First-principles data

* Ru in Fm-3m, (110) surface, 8.0 Å film: r2SCAN meta-GGA ⟨d_NN⟩ 2.548 Å, film thickness measured between the outermost atomic centers 6.366 Å, min. internuclear distance 2.540 Å
* FeP4 in C2221, (001) surface, 10.9 Å film: r2SCAN meta-GGA ⟨d_NN⟩ 2.168 Å, film thickness measured between the outermost atomic centers 9.396 Å, min. internuclear distance 2.133 Å